With TASK, we obtain for NaRhS2 in P-3m1 (+2% uniaxial strain along [11-20], other dimensions held) a computed band gap of 1.45 eV.
Calculations on MgZnO2 in R3m (-0.5% biaxial strain in the (0001) plane) with r²SCAN yield an energy relative to the unstrained cell of 0.553 meV/atom and a mean in-plane stress, positive in tension of -1.375 GPa.
With HSE, we obtain for tetragonal BaAl2Cd2 in I4/mmm a volume of 26.1 Å³ per atom.
With HSE, we obtain for orthorhombic CaAg3Ga2 in Cmmm ((001) in-plane biaxial strain of +1%) a computed band gap of 0.00 eV.
Calculations on tetragonal titanium orthosilicate in I-4m2 with r²SCAN yield a volume of 10.0 Å³ per atom.
Calculations on Li2HfI6 in P-31m with PET-OMAD-S+D3(BJ) (machine-learned potential) yield a lowest optical phonon at the zone centre (negative if imaginary) of 45.55 cm⁻¹.
With GGA-PBEsol, we obtain for tetragonal CaAuAl in P4/nmm a resistivity at 300 K of 13.7 μΩ cm.
With r²SCAN, we obtain for L10 VPt a computed band gap of 0.00 eV.
Calculations on Sc3Rh2Ag in P4/mmm with r²SCAN yield a resistivity from phonons at 300 K (in the basal plane) of 14.49 μΩ cm, a resistivity from phonons at 300 K (along c) of 9.967 μΩ cm, an electron-phonon coupling constant λ of 0.237 and an electrons' mean free path at 300 K of 11.19 nm.
With PBEsol+SOC, we obtain for trigonal SrMgCu2Ge2 in P-3m1 a density of states within about 0.2 eV of the Fermi level of 0.413 states/eV per atom.
With WC, we obtain for AuAgIn2 in Pm a computed band gap of 0.00 eV.
Calculations on trigonal Ni2Zn2Ge in P-3m1 with r²SCAN yield a lattice constant a of 3.946 Å, a lattice constant c of 4.984 Å, a density of 7.927 g/cm³ and a mean distance to the nearest neighbour of 2.411 Å.